Computed values

Task: estimate the HSE06 result for Ra2PmSbO6 in Fm-3m (remark: 4f levels left out).
Answer: calculated VBM–CBM gap 5.3 eV

Q: What does r2SCAN + SOC give for triclinic C18H14N2O3S in #2?
A: The hole-band spin splitting is 0.00 meV, the valence-band spin-splitting strength α_v is 0.00 eV Å, the spin splitting Δ_CB is 0.00 meV and the conduction-band spin-splitting coefficient α is 0.00 eV Å.